DFT results

r²SCAN+rVV10 run on hydroxyl-terminated anatase-phase TiO2(001) carrying 4.7 singly coordinated OH groups per nm², after 4.7 OH groups per nm² were each replaced by one F, A = 1.28 nm² per surface cell finished: mean Bader charge before the modification (surface Ti bonded to 1 F of the added atoms) = 2.32 e, mean Bader charge after the modification (surface Ti bonded to 1 F of the added atoms) = 2.35 e, mean length of the intact back bonds to O before the modification (surface Ti bonded to 1 F of the added atoms) = 1.928 Å, mean length of the intact back bonds to O after the modification (surface Ti bonded to 1 F of the added atoms) = 1.944 Å
HSE06 ΔSCF run on amorphous InGaZnO4 capped with amorphous Al2O3, Al atom (bonded to 4 O at 1.76 to 1.81 Å; 3.1 Å from the defect's centre; 1.2 Å into the amorphous Al2O3 from the interface) at an O vacancy (charge 0; 2.0 Å into the amorphous Al2O3 from the interface) in a stack (remark: atoms' shifts narrowly missed their lab check; one small model of the interface; includes a wider rearrangement of the stack; the frozen core made Al's shifts 12% off in test molecules; not converged with the cell's size) finished: core-level Al 2p binding-energy shift (relative to the mean line inside the amorphous Al2O3 without the defect) = 0.45 eV
r²SCAN run on a-InZnO (In:Zn = 1:5), O atom (neighbours Zn at 1.95 Å (which has 3 O), Zn at 2.00 Å (4 O), Zn at 2.02 Å (3 O), Zn at 2.06 Å (4 O); 2.53 Å from the defect) at an O vacancy (charge +1; the missing O was bonded to 1 In and 3 Zn; nearest metals Zn at 1.3 Å, Zn at 1.7 Å, Zn at 2.3 Å, In at 2.6 Å and Zn at 3.3 Å) (remark: a learned potential made the glass; it may ionize in a larger cell; this form is never the stable one in HSE06) finished: net s spin on the atom (in its PAW sphere) = 0.007 electrons, net p spin on the atom (in its PAW sphere) = 0.055 electrons
r²SCAN+rVV10//rev-vdW-DF2 run on MoOI3 adsorbed on Mo(321) (remark: the same calculation in rev-vdW-DF2 missed its lab check; a pose with a barely broken bond is lower; some starts fell apart, so it may be short-lived) finished: adsorption energy (negative if bound) = -8.11 eV, formation energy (against Mo(s), HI(g), H2O(g) and H2(g)) = -8.94 eV
r²SCAN+rVV10 run on ferroelectric orthorhombic (Pca2_1) Hf0.5Zr0.5O2(001) sandwiched between VN(110) electrodes under short-circuit conditions, 8 cation planes thick, ordered alloy, rock-salt VN strained to fit the film, single domain, polarization counted from cubic fluorite, at the interface that the polarization points away from (remark: not checked against measurements; the electrode is strained by up to 6.4%; an electrode reconstructed; an interface reacted; the film reconstructed here) finished: areal density of contacts from the film's Hf to the electrode's N = 1.3 per nm², shortest length of contacts from the film's Hf to the electrode's N = 2.32 Å, mean length of contacts from the film's Hf to the electrode's N = 2.32 Å, areal density of contacts from the film's Zr to the electrode's V = 12.6 per nm², shortest length of contacts from the film's Zr to the electrode's V = 2.94 Å, mean length of contacts from the film's Zr to the electrode's V = 3.44 Å
a collision-limit estimate on CCSD(T)//PBE0-D3(BJ) run on the gas-phase reaction [Ta(NH2)5]2 → 2 Ta(NH2)5 (remark: not checked against measurements) finished: log10 of an upper bound on the high-pressure rate constant in s⁻¹ (200 °C) = 4.7, log10 of an upper bound on the high-pressure rate constant in s⁻¹ (300 °C) = 7.6, log10 of an upper bound on the high-pressure rate constant in s⁻¹ (400 °C) = 9.6
r²SCAN+rVV10 run on a-InGaZnO4 surface, OH coverage 6.9 nm⁻², reaction O-Zr(NEtMe)3* + H2O → O-Zr(NEtMe)2(OH)* + HNEtMe (co-reactant's ligand exchange; following O-H* + Zr(NEtMe)4 → O-Zr(NEtMe)3* + HNEtMe; the grafted Zr is bonded to one O and one OH of the surface), lateral cell area of 1.16 nm² (remark: this method missed its lab check on barriers; a barrierless path may exist; a lower path may exist; one patch of a glass that a learned potential made) finished: activation barrier (from the adsorbed state) = 0.28 eV, transition-state energy (relative to the separated reactants) = -0.84 eV, reverse barrier (from the adsorbed products) = 0.96 eV, overall barrier (largest rise from any state to a later one, desorption included) = 0.70 eV
RPBE ΔSCF on r²SCAN+rVV10 geometries run on clean TiN(100), Si atom (in C3H9Si; bonded to 3 C, and to N of the surface) of reacted SiMe3Cl (split into C3H9Si (on N and Ti) and Cl (on Ti)), θ = 0.86 nm⁻² (remark: its lab check passed, but had no case like this; other products may be lower) finished: core-level Si 2p3/2 binding energy (from the Fermi level, calibrated to one measured line) = 101.51 eV
scalar-relativistic r²SCAN run on isolated Sb⁰–Hg⁰ atom pair, lowest-energy state found, zero impact parameter, as a function of c.m. collision energy (remark: not checked against measurements) finished: distance of closest approach (at 1000 eV) = 0.772 Å, distance of closest approach (at 3000 eV) = 0.568 Å
rev-vdW-DF2 run on SiH3SiH2SiH2(ads) → SiH3SiH2(ads) + SiH2(ads) on C49-TiSi2(021) (Si termination, a < c < b) finished: Si-Si distance in the transition state (breaking bond) = 2.80 Å, magnitude of the transition state's imaginary frequency (rigid slab) = 94 cm-1, net Bader charge on the adsorbate in the transition state = -0.37 e, zero-point correction to the forward barrier = -0.04 eV
harmonic transition-state theory on rev-vdW-DF2 run on the reaction acac* → CH3CCHC(CH3)O* + O* on Al-terminated θ-CuAl2(001), acac: acetylacetonate (remark: this method missed its lab check on barriers) finished: log10 of the backward rate constant in s⁻¹ (300 °C, per site at unit coverages) = 0.6
binary-encounter-Bethe (BEB) theory on Hartree-Fock orbitals with an ωB97M-V threshold run on gaseous Zr(OEt)2, name: diethoxozirconium (remark: not checked against measurements; Hartree-Fock's electronic state may differ from DFT's; a ground state's spin is unsure; spin-contaminated) finished: peak total electron-impact ionization cross section = 19.1 Å², electron energy at the peak of the ionization cross section = 74 eV
HSE06-D3(BJ)//r²SCAN+rVV10 run on amorphous HfO2 with 6.7×10¹⁴ OH/cm², reaction O-H* + Hf(MeCp)2Me2 → O-Hf(MeCp)2Me* + CH4 (Hf(MeCp)2Me2 = dimethylbis(methylcyclopentadienyl)hafnium) at a full inhibitor layer of (dimethylamino)trimethylsilane (bound by SiMe3(NMe2) + H* → SiC3H9* + C2H7N; 2.5 per nm²), slab cell with a surface area of 1.19 nm² (remark: not checked against measurements; a surface atom is drawn up, over an unknown barrier; an unconfirmed saddle; one patch of a glass that a learned potential made) finished: transition-state energy (relative to the separated reactants) = 1.59 eV, activation barrier (from the adsorbed state) = 2.49 eV, shift of the transition-state energy by the inhibitor (inhibited less uninhibited surface, each at its best site) = 2.22 eV
RPBE//r²SCAN+rVV10 run on fluorinated α-Al2O3(0001) with 15.3 F/nm², reaction Al* + 3 F* + C2H6(g) → Al vacancy + AlF2(C2H5)(g) + HF(g) at a top Al atom (originally bonded to 3 O and 3 F), A = 1.37 nm² per surface cell (remark: r2SCAN+rVV10 missed its lab check on which materials etch) finished: overall reaction energy per atom removed = 4.19 eV
LDA run on polar o-ZrO2 co-doped on the cation sublattice with Y (12.5%) and Mo (6.25%), no applied stress, one SQS realization with cell contents Zr26Y4Mo2O64 finished: mean static permittivity (at fixed strain) = 26.1, static permittivity along the long axis a (at fixed strain) = 21.7, static permittivity along b (at fixed strain) = 28.7, static permittivity along the polar axis c (at fixed strain) = 28.1
LC-ωPBE-D3(BJ)/SMD//B3LYP-D4 run on the aqueous reaction HF + Ge(OH)2(SiH3)2 → GeF(OH)2(SiH3) + SiH4, undissociated molecules at 1 mol/L in pure water, no explicit solvent (remark: checked against only a few measurements; the continuum hydrates HF too weakly) finished: Gibbs energy of reaction at 25 °C = -64.5 kJ/mol
HSE06 run on N on O's site in amorphous In-Ga-Zn oxide (In:Ga:Zn = 1:1:2), at an O site originally bonded to Ga at 1.79 Å, Ga at 1.85 Å, Zn at 1.94 Å (remark: a learned potential made the glass; not checked against measurements, and a related check on crystals missed; a single hole may be bound too weakly; one site in one model) finished: transition level below conduction band (+1/0) = 0.66 eV, transition level below conduction band (0/-1) = 1.12 eV, transition level above valence band (+1/0) = 1.85 eV, transition level above valence band (0/-1) = 1.38 eV
optB88-vdW//rev-vdW-DF2 run on Cu(P(CH3)3)Cp adsorbed on Cu(111) (remark: the same calculation in rev-vdW-DF2 missed its lab check on binding energies) finished: harmonic free energy of adsorption at 10 Pa (200 °C) = -0.06 eV, harmonic free energy of adsorption at 10 Pa (300 °C) = 0.21 eV, harmonic free energy of adsorption at 10 Pa (400 °C) = 0.48 eV
r²SCAN+rVV10 run on charge-compensated Al-doped tetragonal HfO2 (P42/nmc) with Al on 6.25% of cation sites and vacancies on 1.56% of O sites, εxx = εyy = +1% referred to the polar phase's (111) plane, this phase's own lowest-energy orientation, one SQS realization, Hf30Al2O63 (remark: the tetragonal cell is distorted, and is tetragonal only on average) finished: effective coordination number of Al = 4.0, mean bond length of Al = 1.802 Å, effective coordination number of Hf = 6.4, mean bond length of Hf = 2.129 Å, effective coordination number of O = 3.1, mean bond length of O = 2.102 Å
r²SCAN-D4//ωB97X-D3(BJ) run on gas-phase N2⁺ formation via e⁻ + Mo(CO)5(N2) → Mo(CO)5 + N2⁺ + 2e⁻ (remark: not checked against measurements) finished: thermochemical threshold energy at 0 K = 16.48 eV
rev-vdW-DF2 run on AbA BcB AbA BaB stacked WS2 homostructure of 4 layers, stacking listed bottom to top, anions in uppercase (remark: not checked against measurements) finished: valence band maximum relative to the vacuum above = -5.355 eV, conduction band minimum relative to the vacuum above = -4.244 eV
binary-encounter-Bethe (BEB) theory on Hartree-Fock orbitals with an ωB97M-V threshold run on gaseous Mn(MeCp)(CO)3, name: tricarbonyl(methylcyclopentadienyl)manganese (remark: not checked against measurements; its ionization threshold is unsure; Hartree-Fock's electronic state may differ from DFT's) finished: total electron-impact ionization cross section at 50 eV = 21.1 Å², total electron-impact ionization cross section at 70 eV = 23.3 Å², total electron-impact ionization cross section at 100 eV = 23.5 Å², total electron-impact ionization cross section at 200 eV = 19.8 Å², total electron-impact ionization cross section at 500 eV = 12.2 Å², total electron-impact ionization cross section at 1000 eV = 7.57 Å²
LDA run on cation-deficient wurtzite Al0.75Sc0.25N with 2.08% of cation sites vacant to compensate Si on 6.25% of cation sites, (0001) growth plane, -3% biaxial strain, disorder represented by a single quasi-random Al32Sc12Si3N48 supercell (remark: the same calculation in r2SCAN+rVV10 missed its lab check) finished: electromechanical coupling kt² = 7.4 %
B3LYP-D4/C-PCM run on the aqueous cleavage of the In-Sb bond of InCl2(H2O)-SbH2 (a cluster model of InSb) by HF, 3 further explicit waters, etchant at 1 mol/L, a path on which the metal first binds the new group (remark: this method missed its lab check; the metal has fewer neighbors than in many solids, so may react far more easily than its film; the metal may hold too few waters; ωB97M-V's barriers on metals are below measured ones) finished: Gibbs energy rise at 25 °C (between the two points that set ωB97M-V's barrier) = 96.4 kJ/mol
ωB97X-D3(BJ) run on gaseous GeMe2(tBu), name: (tert-butyl)dimethylgermanium finished: zero-point energy = 5.303 eV
ωB97M-V//ωB97X-D3(BJ) run on the gas-phase ion-pair formation e⁻ + GeH2Me2 → GeH2Me⁺ + CH3⁻ + e⁻ (remark: not checked against measurements) finished: thermochemical threshold energy at 0 K = 10.54 eV
rev-vdW-DF2 run on CH3CC* + O* -> CH2CC* + OH* on Ru (0001) (remark: not checked against measurements) finished: reaction energy (each species adsorbed separately) = 0.87 eV
r²SCAN-D4//ωB97X-D3(BJ) run on the gas-phase dissociative ionization e⁻ + GeF4(OH2) → GeF3(OH2)⁺ + F + 2 e⁻ (remark: not checked against measurements) finished: thermochemical threshold energy at 0 K = 12.95 eV
r²SCAN run on C on Si's site near the interface of SiO2 on the polar faces of 4H-SiC, 6.4 Å into the 4H-SiC from interface 2, the C face, (000-1), of 4H-SiC against SiO2, at a site bonded to 4 C (remark: one site in one model; shallow levels aren't counted) finished: stable charge across the gap of 4H-SiC = 0.00 e
ωB97M-V/SMD//B3LYP-D4 run on aqueous oxidation of the Si-H bond of Si(OSiH3)(SiH3)(OH)-H (a cluster model of silicon with oxygen) by HO2⁻, 3 extra explicit H2O, [etchant] = 1 M, multistep oxidation pathway (remark: this method missed its lab check) finished: Gibbs energy of the reactant complex relative to the separated reactants (25 °C) = -16.3 kJ/mol, Gibbs energy of the first transition state relative to the separated reactants (Si-O forms, 25 °C) = 18.4 kJ/mol, Gibbs energy of the intermediate relative to the separated reactants (adduct, 25 °C) = -10.0 kJ/mol, Gibbs energy of the product complex relative to the separated reactants (25 °C) = -463.0 kJ/mol
r²SCAN+rVV10 run on AlMe2Cl adsorbed on a free monolayer of MoSe2, molecular adsorption, coverage 0.66 nm⁻² (remark: not checked against measurements; counts from the monomer, though the vapour can be largely dimers) finished: adsorption energy (negative if bound) = -0.58 eV
r²SCAN+rVV10//rev-vdW-DF2 run on NiCl2/NiSi(111) with mixed Ni/Si termination (remark: the same calculation in rev-vdW-DF2 missed its lab check on binding energies) finished: harmonic free energy of adsorption at 10 Pa (200 °C) = -2.74 eV, harmonic free energy of adsorption at 10 Pa (300 °C) = -2.48 eV, harmonic free energy of adsorption at 10 Pa (400 °C) = -2.22 eV